DFT results

r2SCAN+rVV10//rev-vdW-DF2 run on the reaction RhF5* → RhF4* + F* on Al/Rh-terminated RhAl(110) (remark: this method puts whole depositions too far uphill) finished: reaction energy with each species adsorbed separately = -1.57 eV
DFT (r2SCAN) run on amorphous InGaZnO4 (cooled at 3 K/ps), 24 Ga atoms, defect-free, quenched sample 4 (remark: such values missed their lab check; a learned potential made the glass) finished: absolute gallium-71 quadrupolar coupling C_Q averaged over all gallium atoms = 16.2 MHz, mean absolute ⁷¹Ga quadrupolar coupling constant C_Q over the 17 sites coordinated by 4 O atoms = 16.9 MHz, mean absolute ⁷¹Ga quadrupolar coupling constant C_Q over the 7 sites coordinated by 5 O atoms = 14.4 MHz
DFT (r2SCAN) run on amorphous In-Ga-Zn oxide (In:Ga:Zn = 5:1:6), In atom (with a share of the trapped electrons; neighbours O at 2.08, 2.16 and 2.19 Å; H at 2.24 Å; nearest metal Zn at 2.56 Å; 1.97 Å from the defect) at an O vacancy holding one H (charge -1; as H on metal; the missing O was bonded to 2 In and 2 Zn; nearest metals Zn at 1.8 Å, In at 2.0 Å, Zn at 2.3 Å, In at 2.7 Å and In at 3.7 Å) (remark: not checked against measurements; a learned potential made the glass; it may ionize in a larger cell; metals trap two of the electrons, and in HSE06 such forms are almost never as stable as charge +1; without the cell's charged background, about 0.2 eV higher per unit of positive charge; with the core hole its sign may differ) finished: In 1s XPS binding energy shift (initial-state approximation) referenced to the mean of all In sites in the defect-free film = -0.01 eV, initial-state chemical shift of the In 1s XPS binding energy from the same atom's defect-free value = -0.31 eV
B2GP-PLYP-D3(BJ)//ωB97X-D3(BJ) run on gas-phase dissociative ionization e⁻ + HfMe(NMe2)2 → HfMe(NMe2)⁺ + NMe2 + 2 e⁻ (remark: not checked against measurements) finished: 0 K thermochemical limit for the reaction = 9.97 eV
PBE0-D3(BJ)//ωB97X-D3(BJ) run on gas-phase dissociation HfCl3(StBu) → HfCl3 + StBu (remark: not checked against measurements) finished: bond dissociation energy (BDE) at 0 K = 3.93 eV
rev-vdW-DF2 run on the reaction Al(C2H5)I* → AlI* + C2H5* on Al-terminated Al3Ta(110) (remark: this method missed its lab check; the saddle has no imaginary mode on a rigid slab) finished: reaction barrier measured from the adsorbed reactant = 0.82 eV
rev-vdW-DF2 run on N(CH3)3 on the (110) surface of molybdenum finished: shortest N–Mo bond length between adsorbate and surface = 2.41 Å, intramolecular C–N bond length of the adsorbed species = 1.48 Å
ωB97M-V//r2SCAN+rVV10 run on CoCp(CO)2 adsorbed on amorphous Al2O3 with 7.2 F per nm², 0.90 intact molecules per nm² (remark: not checked against measurements; one small patch, and a learned potential made the glass; the surface is metastable, as it has a lower form; a bond of the surface opens) finished: E_ads (negative for stable adsorption) = -1.19 eV
r2SCAN-D4//ωB97X-D3(BJ) run on gaseous Ta(OH)2, name: dihydroxotantalum (remark: not checked against measurements) finished: anion vertical detachment energy = 0.40 eV
transition-state theory on optB88-vdW//r2SCAN+rVV10 run on amorphous SiO2 with 4.1 OH per nm², tricarbonyl(trimethylenemethane)ruthenium adsorbed on a full inhibitor layer of methanesulfonic acid (bound by MeSO3H + OH* → CH3SO3* + H2O; 3.4 per nm²), 1.45 nm² cell, gas at 10 Pa (remark: not checked against measurements; one patch of a glass that a learned potential made; the slab has a lower form; with estimated vibrations) finished: log₁₀ of the equilibrium fractional surface coverage of the undissociated molecule at 250 °C, reactions excluded = -6.5
ωB97M-V//ωB97X-D3(BJ) run on gaseous Nb(NtBu)Cl, name: (tert-butylimido)chloroniobium (remark: the singlet is spin-contaminated, so the true gap is probably about twice this) finished: S–T gap E_singlet − E_triplet (without ZPVE) = 0.24 eV
LAK on r2SCAN geometries run on amorphous In-Zn oxide (In:Zn = 1:5), O atom (bonded to 4 Zn; 3.42 Å from the defect) at an O vacancy holding two H (charge +2; as one H on metal and a hydroxyl; the missing O was bonded to 1 In and 3 Zn; nearest metals Zn at 1.9 Å, Zn at 2.2 Å, In at 2.3 Å, Zn at 2.8 Å and Zn at 3.1 Å) (remark: such values missed their lab check; a learned potential made the glass) finished: NQCC C_Q for ¹⁷O = -2.13 MHz
CCSD(T)//ωB97X-D3(BJ) run on the gas-phase dissociative ionization e⁻ + CF3CN → CF3 + CN⁺ + 2 e⁻, parent molecule: trifluoroacetonitrile finished: 0 K thermochemical limit for the reaction = 18.81 eV
DFT (r2SCAN) run on amorphous InGaZnO_x (In/Ga/Zn molar ratio 5/1/3), In atom (bonded to 5 O; 2.94 Å from the defect) at an O vacancy (charge +2; the missing O was bonded to 3 In; nearest metals In at 2.3 Å, In at 2.6 Å, In at 2.6 Å, Zn at 2.9 Å and In at 2.9 Å) (remark: not checked against measurements; a learned potential made the glass; without the cell's charged background, about 0.2 eV higher per unit of positive charge; with the core hole its sign may differ) finished: In 1s XPS binding energy shift (initial-state approximation) referenced to the mean of all In sites in the defect-free film = 0.07 eV, initial-state chemical shift of the In 1s XPS binding energy from the same atom's defect-free value = 0.15 eV
PBEsol ΔSCF on r2SCAN+rVV10 geometries run on gaseous chlorine monofluoride (ClF), Cl atom (bonded to F), isolated molecule finished: vacuum-referenced Cl 2p3/2 core-level binding energy calibrated against one experimental peak = 209.35 eV, Cl 2p3/2 XPS chemical shift referenced to the Cl atom bonded to H in the free HCl molecule = 1.96 eV
DFT (r2SCAN) run on Ti at the Σ19 (331)[1-10] symmetric tilt grain boundary in fcc Cu, one solute atom per 1.11 nm² (remark: only its sign was checked against measurements) finished: Rice-Wang change in cleavage work per impurity atom (negative when embrittling), impurity at its minimum-energy site on either cleaved surface = 0.07 eV, work of separation with solute minus that without, per area (solute at the most stable site of either fracture surface) = 0.01 J m⁻²